DFT results

Task: estimate the RPBE-D3//r²SCAN+rVV10 result for MoF6 adsorbed on bare AlN(10-10) (coverage 1.08 per nm², intact) (remark: not checked against measurements; its spin isn't that in which it was relaxed; the gap nearly closes, so it's sensitive to the cell and method; at best metastable, as a reacted form is lower in r2SCAN+rVV10).
Answer: adsorption energy (negative if bound) -2.34 eV